Calculated properties

According to HSE06 ΔSCF on r2SCAN+rVV10 geometries, a surface O atom (bonded to Si, and to Mg of the adsorbate; 0.4 Å below the adsorbate-free surface's top heavy atom) beside the adsorbed product of the step Mg-O-H* + HfCl4 → Mg-O-HfCl3* + HCl (earlier: MgCp2 binds at O-H and loses Cp as CpH, then H2O replaces the grafted group's Cp with OH, releasing CpH) on α-cristobalite SiO2(101) with 4.9 single silanols per nm² (coverage 0.61 per nm²) (remark: its lab check passed, but had no case like this; the product may have lower forms) has an EB(O 1s) (adsorbate-free surface E_vac = 0, calibrated to one experimental line) of 535.77 eV and a binding energy offset of the oxygen 1s photoemission peak from the substrate's own peak of -2.18 eV.